First-principles data

r²SCAN predicts that ZnIrMg2Ba (P4/mmm) has a Mg quadrupolar coupling constant C_Q (absolute value) of 21.0 MHz, a highest ν_NQR(Mg) of 6.29 MHz, an electric field gradient (EFG) V_zz at zinc nuclei of -13.4 ×10²¹ V/m², a quadrupole asymmetry parameter for zinc of 0.00, a Zn quadrupolar coupling constant C_Q (absolute value) of 39.5 MHz and a highest ν_NQR(Zn) of 11.8 MHz. r2SCAN+rVV10 gives C18H8N4Se2Te2 (P-1) (remark: metallic, and in good metals electrons carry most of the heat) a B/G of 2.26, a speed of sound (longitudinal) of 3.12 km s⁻¹, a S-wave velocity V_S of 1.65 km s⁻¹, an average elastic wave velocity v_m of 1.84 km s⁻¹, a characteristic Debye temperature Θ of 233 K and a minimum lattice thermal conductivity of 0.65 W/mK. r²SCAN gives ZnIrRhFe (F-43m) a Fe 3d PDOS at E_F (states/eV/Fe atom) of 0.16, a Rh 4d PDOS at E_F (states/eV/Rh atom) of 0.42, an Ir 5d PDOS at E_F (states/eV/Ir atom) of 0.48 and a Zn 3d PDOS at E_F (states/eV/Zn atom) of 0.014. r2SCAN+rVV10 predicts that K2GeI2Cl2 (I4/mmm) has a mean K Bader volume of 22.8 Å3, a mean Ge Bader volume of 16.2 Å3, a mean I Bader volume of 56.7 Å3 and a mean Cl Bader volume of 29.9 Å3. r²SCAN gives CaLaPtSi3 (Fmmm) an optical absorption per unit volume of a small spherical particle in water between 400 and 700 nm of 12 μm²/μm³ and an optical absorption per unit volume of a small spherical particle in water between 700 and 1350 nm of 5.8 μm²/μm³. r²SCAN gives Ni13Gd4C4 (Cmmm) a mean Gd Bader volume of 15.9 Å3, a mean Ni Bader volume of 12.9 Å3 and a mean C Bader volume of 9.4 Å3. r²SCAN predicts that Ni2Sc6Ge (Immm) has an unscreened plasma energy of the conduction electrons of 1.43 eV, a lowest of the three principal unscreened plasma energies of 1.32 eV, a lowest-energy plasmon of 14.13 eV, a solar absorptivity of the opaque material of 45 %, a visible light transmittance of a 10 nm film of 27 % and a hyperbolic bandwidth of 0.00 eV. r²SCAN gives SrY(BO3)2 (R-3) an average spin moment per O atom including induced moments of 0.17 Bohr magnetons. r²SCAN gives Al2Au6Ag (C2/m) a Fermi-level density of states of 0.28 per eV per atom. r2SCAN+U+rVV10 predicts that KBaMnCl5 (C2/c) has a shortest Mn–Cl bond length of 2.37 Å, a shortest Ba–Cl bond length of 2.95 Å and a shortest K–Cl bond length of 3.03 Å. r²SCAN predicts that Ir2CaAs2 (P4/nmm) has an atomic volume of 18.0 A^3/atom. r²SCAN gives Cu4Y2GeSi3 (P-4m2) an ε″ (interband, 3 eV) of 14 and an ε″ (interband, 5 eV) of 9.1.